With DFT (r2SCAN), we obtain for La3Sc2P4As [Immm, no. 71] a volume of 24.8 Å³ per atom.
With LDA+SOC, we obtain for Ta5NbC4 [P4/m, no. 83] (under 3 GPa) a density of states within about 0.2 eV of the Fermi level of 0.413 states/eV per atom.
Calculations on RbAgPbF6 [P312, no. 149] (at the lattice parameters of CsAgPbF6) with DD-r2SCANH+SOC yield a theoretical smallest direct gap of 6.554 eV.
Calculations on InAl3N3P [Pm] with SevenNet-0 (machine-learned potential) yield a volume of 14.0 Å³ per atom.